DFT results

[PBEsol on HSE06 geometries] diamond cubic Si, defect pair of the lithium interstitial and substitutional gold, charge +1, spin 3/2, about C3v symmetry (remark: the ground state is unsure): spin population summed over all Au atoms = 0.37 electrons, spin population summed over all Li atoms = 0.06 electrons, spin population summed over all Si atoms = 2.57 electrons
[DD-PBE0 on HSE06 geometries] rock salt MgO, gold substitutional on magnesium, charge +2, spin 1/2, about D4h symmetry: spin population summed over all Au atoms = 0.39 electrons, spin population summed over all Mg atoms = 0.00 electrons, spin population summed over all O atoms = 0.60 electrons